DFT results

| Crystal | Case | Method | Remark | Theoretical band-gap energy (counting any defect levels) [eV] |
|---|---|---|---|---|
| polar orthorhombic Hf₀.₅Zr₀.₅O₂ containing Sn on 6.25% of cation sites and uncompensated V_O on 1.56% of O sites | stress-free, Hf₁₅Zr₁₅Sn₂O₆₃ SQS supercell, one configuration | HSE06 on r2SCAN+rVV10 geometries | not checked against measurements | 3.65 |